Simulation summary

Within r2SCAN + SOC, monoclinic MnHfF₆ (C2/m, #12) is found to have a MAE density of 0.015 MJ/m³ and a MCA energy of 0.0099 meV per magnetic atom.

Mn2Se3S (P-3m1) was studied in r2SCAN + SOC, where its MAE density equals 0.63 MJ/m³, its MCA energy equals 0.24 meV per magnetic atom, its μ₀H_a equals 2.7 T, its hardness parameter κ equals 1.54 and its BH_max limit equals 67 kJ/m³.

Within r2SCAN + SOC, TiMn2GaC2 (P63/mmc) is found to have a MAE density of 0.014 MJ/m³ and a MCA energy of 0.0028 meV per magnetic atom.

Within r2SCAN + SOC, tetragonal Ta₂MnPd₉ (P4/mmm, #123) is found to have a MAE density of 0.073 MJ/m³ and a MCA energy of 0.082 meV per magnetic atom.

Within r2SCAN + SOC, MgCrF5 (P21/c) is found to have a MAE density of 0.042 MJ/m³ and a MCA energy of 0.022 meV per magnetic atom.

monoclinic Fe₂Ni₈Al (C2/m, #12) was studied in r2SCAN + SOC, where its MAE density equals 0.17 MJ/m³, its MCA energy equals 0.013 meV per magnetic atom, its μ₀H_a equals 0.43 T, its hardness parameter κ equals 0.46 and its BH_max limit equals 195 kJ/m³.

tetragonal YCoPdSi₂ (I4̄m2, #119) was studied in r2SCAN + SOC, where its MAE density equals 0.22 MJ/m³ and its MCA energy equals 0.11 meV per magnetic atom.

rhombohedral CaCo₁₂B₆ (R3̄m, #166) was studied in r2SCAN + SOC, where its MAE density equals 0.057 MJ/m³, its MCA energy equals 0.0055 meV per magnetic atom, its μ₀H_a equals 0.22 T, its hardness parameter κ equals 0.41 and its BH_max limit equals 76 kJ/m³.